Computed values

Q: What does DFT-HSE06 give for monoclinic CsIBr (space group #8)?
A: The theoretical minimum direct band gap is 2.131 eV.

Q: What does r²SCAN-L give for trigonal Zr3Pt2NiGe3 (space group #156) (-1% biaxial strain in the (11-20) plane)?
A: The theoretical minimum direct band gap is 1.376 eV.